First-principles data

Formula & System & Functional & Remark & Thermodynamic energy threshold E$_{thr}$ at 0 K [eV] \\
\hline
gas-phase electron-impact dissociative ionization e + SiO(OH)$_{2}$ → Si(OH)$_{2}$⁺ + O + 2e & - & PBE0-D3(BJ)//ωB97X-D3(BJ) & not checked against measurements & 14.55 \\
H-loss channel forming Rh(CO)⁻ in DEA to gaseous RhH(CO) & - & B2GP-PLYP-D3(BJ)//ωB97X-D3(BJ) & not checked against measurements & 1.15 \\
gas-phase electron-impact dissociative ionization e + ZnH(OH) → Zn(OH)⁺ + H + 2e & - & B2GP-PLYP-D3(BJ)//ωB97X-D3(BJ) & not checked against measurements & 12.02 \\
the gas-phase ion-pair formation e⁻ + Cu(hfac)(vtms) → Cu(vtms)⁺ (rearranged) + hfac⁻ + e⁻ & hfac: hexafluoroacetylacetonato, vtms: vinyltrimethylsilane & ωB97M-V//ωB97X-D3(BJ) & not checked against measurements & 6.47 \\
the gas-phase dissociative electron attachment e⁻ + RhCl(OH) → RhCl + OH⁻ & - & B2GP-PLYP-D3(BJ)//ωB97X-D3(BJ) & not checked against measurements & 1.21 \\
gas-phase ion-pair formation e⁻ + Zn(CH2tBu)Cl → ZnCl⁻ + CH2tBu⁺ (rearranged) + e⁻ & - & r2SCAN-D4//ωB97X-D3(BJ) & not checked against measurements & 7.33 \\
gas-phase dissociative ionization e⁻ + LaMe → La + CH3⁺ + 2 e⁻ & - & CCSD(T)//ωB97X-D3(BJ) & not checked against measurements; spin-contaminated; an atom's spin-orbit lowering may be too small & 12.46 \\
gas-phase dissociative electron attachment e⁻ + TaMe → Ta⁻ + CH3 & - & r2SCAN-D4//ωB97X-D3(BJ) & not checked against measurements; an atom's spin-orbit lowering may be too small & 2.27 \\
gas-phase dissociative electron attachment e⁻ + Mo(NtBu)2Cl → Mo(NtBu)Cl⁻ + NtBu & - & ωB97M-V//ωB97X-D3(BJ) & not checked against measurements; far from the other functionals & 2.93 \\
the gas-phase ion-pair formation e⁻ + Ta(tBu)F4 → Ta(tBu)F3⁺ (rearranged) + F⁻ + e⁻ & - & r2SCAN-D4//ωB97X-D3(BJ) & not checked against measurements & 9.27 \\
the gas-phase dissociative electron attachment e⁻ + SiCl3(NH3) → SiCl2(NH3)⁻ (as loosely held pieces) + Cl & - & CCSD(T)//ωB97X-D3(BJ) & not checked against measurements & 1.63 \\
the gas-phase dissociative ionization e⁻ + SiMe3(O2CH) → SiMe2(O2CH) + CH3⁺ + 2 e⁻ & - & B2GP-PLYP-D3(BJ)//ωB97X-D3(BJ) & not checked against measurements & 13.69 \\